1. non-crystalline 38.5Al2O3–51.9SiO2–9.6Ta2O5 (mol%): r²SCAN+rVV10 (remark: a learned potential made the glass; this method failed its lab check; its conductivities tend to be low) Allen-Feldman thermal conductivity at 300 K 0.887 W m⁻¹ K⁻¹, thermal diffusivity D at T = 300 K 0.432 mm²/s
2. non-crystalline 55Al2O3–45HfO2 (mol%): r²SCAN+rVV10 (remark: a learned potential made the glass; this method failed its lab check; its conductivities tend to be low) Allen-Feldman thermal conductivity at 300 K 1.03 W m⁻¹ K⁻¹, thermal diffusivity D at T = 300 K 0.411 mm²/s
3. non-crystalline Ge35Te65: r²SCAN+rVV10 (remark: a learned potential made the glass; this method failed its lab check; its conductivities tend to be low) Allen-Feldman thermal conductivity at 300 K 0.141 W m⁻¹ K⁻¹, thermal diffusivity D at T = 300 K 0.116 mm²/s
4. non-crystalline Si60H30C10 (ρ = 1.992 g/cm³): r²SCAN+rVV10 (remark: a learned potential made the glass; the alloy has partly unmixed; this method failed its lab check; its conductivities tend to be low) Allen-Feldman thermal conductivity at 300 K 0.548 W m⁻¹ K⁻¹, thermal diffusivity D at T = 300 K 0.322 mm²/s
5. non-crystalline 65.5ZnO–17Ga2O3–17.5ZrO2 (mol%): r²SCAN+rVV10 (remark: a learned potential made the glass; this method failed its lab check; its conductivities tend to be low) Allen-Feldman thermal conductivity at 300 K 0.865 W m⁻¹ K⁻¹, thermal diffusivity D at T = 300 K 0.325 mm²/s
6. non-crystalline Si0.74Y0.15Ca0.11O0.761N0.703: r²SCAN+rVV10 (remark: a learned potential made the glass; this method failed its lab check; its conductivities tend to be low) Allen-Feldman thermal conductivity at 300 K 0.918 W m⁻¹ K⁻¹, thermal diffusivity D at T = 300 K 0.454 mm²/s
7. non-crystalline Si0.7Al0.3O1.463N0.258: r²SCAN+rVV10 (remark: a learned potential made the glass; this method failed its lab check; its conductivities tend to be low) Allen-Feldman thermal conductivity at 300 K 1.04 W m⁻¹ K⁻¹, thermal diffusivity D at T = 300 K 0.536 mm²/s
8. amorphous Si88Zr12 oxynitride with 83% N: r²SCAN+rVV10 (remark: a learned potential made the glass; this method failed its lab check; its conductivities tend to be low) Allen-Feldman thermal conductivity at 300 K 1.13 W m⁻¹ K⁻¹, thermal diffusivity D at T = 300 K 0.549 mm²/s
9. non-crystalline C50H50 (ρ = 1.605 g/cm³): r²SCAN+rVV10 (remark: a learned potential made the glass; this method failed its lab check; its conductivities tend to be low) Allen-Feldman thermal conductivity at 300 K 0.778 W m⁻¹ K⁻¹, thermal diffusivity D at T = 300 K 0.429 mm²/s
10. amorphous C39Si31N30 at 3.157 g/cm³: r²SCAN+rVV10 (remark: a learned potential made the glass; this method failed its lab check; its conductivities tend to be low) Allen-Feldman thermal conductivity at 300 K 1.49 W m⁻¹ K⁻¹, thermal diffusivity D at T = 300 K 0.683 mm²/s
11. non-crystalline 52.7La2O3–47.3ZrO2 (mol%): r²SCAN+rVV10 (remark: a learned potential made the glass; this method failed its lab check; its conductivities tend to be low) Allen-Feldman thermal conductivity at 300 K 0.750 W m⁻¹ K⁻¹, thermal diffusivity D at T = 300 K 0.348 mm²/s
12. non-crystalline B40H31N29 (ρ = 2.009 g/cm³): r²SCAN+rVV10 (remark: a learned potential made the glass; this method failed its lab check; its conductivities tend to be low) Allen-Feldman thermal conductivity at 300 K 1.16 W m⁻¹ K⁻¹, thermal diffusivity D at T = 300 K 0.564 mm²/s
13. non-crystalline 96.9SiO2–3.1La2O3 (mol%): r²SCAN+rVV10 (remark: a learned potential made the glass; the cells have voids; this method failed its lab check; its conductivities tend to be low) Allen-Feldman thermal conductivity at 300 K 0.848 W m⁻¹ K⁻¹, thermal diffusivity D at T = 300 K 0.523 mm²/s
14. non-crystalline Si0.58Al0.42O1.347N0.296: r²SCAN+rVV10 (remark: a learned potential made the glass; this method failed its lab check; its conductivities tend to be low) Allen-Feldman thermal conductivity at 300 K 1.11 W m⁻¹ K⁻¹, thermal diffusivity D at T = 300 K 0.542 mm²/s
15. non-crystalline 84.5ZnO–7In2O3–8.6SnO2 (mol%): r²SCAN+rVV10 (remark: a learned potential made the glass; this method failed its lab check; its conductivities tend to be low) Allen-Feldman thermal conductivity at 300 K 0.802 W m⁻¹ K⁻¹, thermal diffusivity D at T = 300 K 0.297 mm²/s
16. non-crystalline Si42Ge27Se26Te5: r²SCAN+rVV10 (remark: a learned potential made the glass; this method failed its lab check; its conductivities tend to be low) Allen-Feldman thermal conductivity at 300 K 0.247 W m⁻¹ K⁻¹, thermal diffusivity D at T = 300 K 0.166 mm²/s
17. amorphous Al80Si20 oxide: r²SCAN+rVV10 (remark: a learned potential made the glass; this method failed its lab check; its conductivities tend to be low) Allen-Feldman thermal conductivity at 300 K 1.34 W m⁻¹ K⁻¹, thermal diffusivity D at T = 300 K 0.576 mm²/s
18. amorphous Ge48Sn13Te23Se16: r²SCAN+rVV10 (remark: a learned potential made the glass; this method failed its lab check; its conductivities tend to be low) Allen-Feldman thermal conductivity at 300 K 0.196 W m⁻¹ K⁻¹, thermal diffusivity D at T = 300 K 0.139 mm²/s
19. non-crystalline Si58N42 (ρ = 2.717 g/cm³): r²SCAN+rVV10 (remark: a learned potential made the glass; this method failed its lab check; its conductivities tend to be low) Allen-Feldman thermal conductivity at 300 K 1.04 W m⁻¹ K⁻¹, thermal diffusivity D at T = 300 K 0.538 mm²/s
20. amorphous Ge17Se68Te15: r²SCAN+rVV10 (remark: a learned potential made the glass; this method failed its lab check; its conductivities tend to be low) Allen-Feldman thermal conductivity at 300 K 0.126 W m⁻¹ K⁻¹, thermal diffusivity D at T = 300 K 0.100 mm²/s
21. non-crystalline 78.8SiO2–21.2Na2O (mol%): r²SCAN+rVV10 (remark: a learned potential made the glass; this method failed its lab check; its conductivities tend to be low) Allen-Feldman thermal conductivity at 300 K 0.800 W m⁻¹ K⁻¹, thermal diffusivity D at T = 300 K 0.425 mm²/s
22. non-crystalline Ge44Si21Te23Se12: r²SCAN+rVV10 (remark: a learned potential made the glass; this method failed its lab check; its conductivities tend to be low) Allen-Feldman thermal conductivity at 300 K 0.196 W m⁻¹ K⁻¹, thermal diffusivity D at T = 300 K 0.138 mm²/s
23. non-crystalline As28Ge8Te40Se24: r²SCAN+rVV10 (remark: a learned potential made the glass; this method failed its lab check; its conductivities tend to be low) Allen-Feldman thermal conductivity at 300 K 0.129 W m⁻¹ K⁻¹, thermal diffusivity D at T = 300 K 0.104 mm²/s
24. non-crystalline 44.9In2O3–26.1GeO2–18.8SnO2–10.1ZnO (mol%): r²SCAN+rVV10 (remark: a learned potential made the glass; this method failed its lab check; its conductivities tend to be low) Allen-Feldman thermal conductivity at 300 K 0.737 W m⁻¹ K⁻¹, thermal diffusivity D at T = 300 K 0.299 mm²/s